Simulation summary

crystal	symmetry	functional	remark	Ag2LiAsSe4–Ag2LiAsTe4 mixing energy (I-4 endmembers as reference) [meV atom⁻¹]
Ag2LiAsTeSe3	P1	optB88-vdW	doubtful: it includes the strain energy of another functional's geometry	-4.119